When Tl3TiCl7 (Cm) is calculated with r2SCAN + SOC, the valence spin splitting is 5 meV and the conduction spin splitting is 0.00 meV.
When triclinic La₆OsI₁₀ (P-1) is calculated with r2SCAN + SOC, the valence spin splitting is 0.00 meV, the valence spin splitting coefficient α is 0.00 eV Å, the conduction spin splitting is 0.00 meV and the conduction spin splitting coefficient α is 0.00 eV Å.
We ran r2SCAN + SOC on Cs5AuPoO2 (P4/mmm) and found that its valence spin splitting is 0.00 meV, its valence spin splitting coefficient α is 0.00 eV Å, its conduction spin splitting is 0.00 meV and its conduction spin splitting coefficient α is 0.00 eV Å.
We ran r2SCAN + SOC on C3H8BrNPd (P21/c) and found that its valence spin splitting is 0.00 meV, its valence spin splitting coefficient α is 0.00 eV Å, its conduction spin splitting is 0.00 meV and its conduction spin splitting coefficient α is 0.00 eV Å.
When YZnInSe3 (Cmcm) is calculated with r2SCAN + SOC, the valence spin splitting is 0.00 meV, the valence spin splitting coefficient α is 0.00 eV Å, the conduction spin splitting is 0.00 meV and the conduction spin splitting coefficient α is 0.00 eV Å.
When rhombohedral HgHfF₆ (R-3) is calculated with r2SCAN + SOC, the valence spin splitting is 0.00 meV, the valence spin splitting coefficient α is 0.00 eV Å, the conduction spin splitting is 0.00 meV and the conduction spin splitting coefficient α is 0.00 eV Å.
We ran r2SCAN + SOC on monoclinic RbBe₂F₅ (C2) and found that its valence spin splitting is 26 meV and its conduction spin splitting is 0.00 meV.
When NaTlTeF6 (P-31c) is calculated with r2SCAN + SOC, the valence spin splitting is 0.00 meV, the valence spin splitting coefficient α is 0.00 eV Å, the conduction spin splitting is 0.00 meV and the conduction spin splitting coefficient α is 0.00 eV Å.
We ran r2SCAN + SOC on rhombohedral Ba₃Bi₂Te₂S₄ (R-3m) and found that its valence spin splitting is 0.00 meV, its valence spin splitting coefficient α is 0.00 eV Å, its conduction spin splitting is 0.00 meV and its conduction spin splitting coefficient α is 0.00 eV Å.
We ran r2SCAN + SOC on triclinic C₁₇H₁₄FIO₂S (P-1) and found that its valence spin splitting is 0.00 meV, its valence spin splitting coefficient α is 0.00 eV Å, its conduction spin splitting is 0.00 meV and its conduction spin splitting coefficient α is 0.00 eV Å.
When NaC10NF14 (P-1) is calculated with r2SCAN + SOC, the valence spin splitting is 0.00 meV, the valence spin splitting coefficient α is 0.00 eV Å, the conduction spin splitting is 0.00 meV and the conduction spin splitting coefficient α is 0.00 eV Å.
We ran r2SCAN + SOC on orthorhombic ZnSO₄ (zinc sulphate) (Cmcm) and found that its valence spin splitting is 0.00 meV, its valence spin splitting coefficient α is 0.00 eV Å, its conduction spin splitting is 0.00 meV and its conduction spin splitting coefficient α is 0.00 eV Å.
When Rb3NaAg2H6 (P-3m1) is calculated with r2SCAN + SOC, the valence spin splitting is 0.00 meV, the valence spin splitting coefficient α is 0.00 eV Å, the conduction spin splitting is 0.00 meV and the conduction spin splitting coefficient α is 0.00 eV Å.
When rhombohedral SrBi₂SnO₆ (R3) is calculated with r2SCAN + SOC, the valence spin splitting is 27 meV, the valence spin splitting coefficient α is 0.15 eV Å and the conduction spin splitting is 460 meV.
We ran r2SCAN + SOC on CuScW2O8 (C2/c) and found that its valence spin splitting is 0.00 meV, its valence spin splitting coefficient α is 0.00 eV Å, its conduction spin splitting is 0.00 meV and its conduction spin splitting coefficient α is 0.00 eV Å.
We ran r2SCAN + SOC on C12H8Cl2N2Pb (C2/c) and found that its valence spin splitting is 0.00 meV, its valence spin splitting coefficient α is 0.00 eV Å, its conduction spin splitting is 0.00 meV and its conduction spin splitting coefficient α is 0.00 eV Å.
When GaS (C2/m) is calculated with r2SCAN + SOC, the valence spin splitting is 0.00 meV, the valence spin splitting coefficient α is 0.00 eV Å, the conduction spin splitting is 0.00 meV and the conduction spin splitting coefficient α is 0.00 eV Å.
We ran r2SCAN + SOC on monoclinic AgS₂IO₈ (C2/m) and found that its valence spin splitting is 0.00 meV, its valence spin splitting coefficient α is 0.00 eV Å, its conduction spin splitting is 0.00 meV and its conduction spin splitting coefficient α is 0.00 eV Å.
We ran r2SCAN + SOC on orthorhombic Cs₂Li₄SbAs (Pmm2) and found that its valence spin splitting is 0.00 meV, its conduction spin splitting is 0.00 meV and its conduction spin splitting coefficient α is 0.05 eV Å.
When triclinic Ga₂O(PO₄) (P-1) is calculated with r2SCAN + SOC, the valence spin splitting is 0.00 meV, the valence spin splitting coefficient α is 0.00 eV Å, the conduction spin splitting is 0.00 meV and the conduction spin splitting coefficient α is 0.00 eV Å.
We ran r2SCAN + SOC on monoclinic Na₂YSbTe₄ (P2/m) and found that its valence spin splitting is 0.00 meV, its valence spin splitting coefficient α is 0.00 eV Å, its conduction spin splitting is 0.00 meV and its conduction spin splitting coefficient α is 0.00 eV Å.
We ran r2SCAN + SOC on Ba2InAlSe5 (Cmc21) and found that its valence spin splitting is 0.00 meV, its valence spin splitting coefficient α is 0.16 eV Å, its conduction spin splitting is 0.00 meV and its conduction spin splitting coefficient α is 0.08 eV Å.
We ran r2SCAN + SOC on monoclinic Tl₃AgS₂ (C2/m) and found that its valence spin splitting is 0.00 meV, its valence spin splitting coefficient α is 0.00 eV Å, its conduction spin splitting is 0.00 meV and its conduction spin splitting coefficient α is 0.00 eV Å.
When monoclinic Li₃P₁₁ (Cm) is calculated with r2SCAN + SOC, the valence spin splitting is 0.00 meV and the conduction spin splitting is 4 meV.
When monoclinic AgSc(CO₃)₂ (C2/c) is calculated with r2SCAN + SOC, the valence spin splitting is 0.00 meV, the valence spin splitting coefficient α is 0.00 eV Å, the conduction spin splitting is 0.00 meV and the conduction spin splitting coefficient α is 0.00 eV Å.
When hexagonal Y(SH)₃ (P6₃/m) is calculated with r2SCAN + SOC, the valence spin splitting is 0.00 meV, the valence spin splitting coefficient α is 0.00 eV Å, the conduction spin splitting is 0.00 meV and the conduction spin splitting coefficient α is 0.00 eV Å.
We ran r2SCAN + SOC on monoclinic Cs₂Cd₃F₈ (C2/m) and found that its valence spin splitting is 0.00 meV, its valence spin splitting coefficient α is 0.00 eV Å, its conduction spin splitting is 0.00 meV and its conduction spin splitting coefficient α is 0.00 eV Å.
When monoclinic CsInIBr (Pm) is calculated with r2SCAN + SOC, the valence spin splitting is 32 meV, the valence spin splitting coefficient α is 0.41 eV Å and the conduction spin splitting is 96 meV.
When orthorhombic K₂TeO₄ (dipotassium tellurate) (Fddd) is calculated with r2SCAN + SOC, the valence spin splitting is 0.00 meV, the valence spin splitting coefficient α is 0.00 eV Å, the conduction spin splitting is 0.00 meV and the conduction spin splitting coefficient α is 0.00 eV Å.
When tetragonal Li₂BeTiO₄ (I-4) is calculated with r2SCAN + SOC, the valence spin splitting is 7 meV and the conduction spin splitting is 1 meV.
When triclinic C₁₂H₁₈MoS₆ (P-1) is calculated with r2SCAN + SOC, the valence spin splitting is 0.00 meV, the valence spin splitting coefficient α is 0.00 eV Å, the conduction spin splitting is 0.00 meV and the conduction spin splitting coefficient α is 0.00 eV Å.
We ran r2SCAN + SOC on brookite titania (Pbca) and found that its valence spin splitting is 0.00 meV, its valence spin splitting coefficient α is 0.00 eV Å, its conduction spin splitting is 0.00 meV and its conduction spin splitting coefficient α is 0.00 eV Å.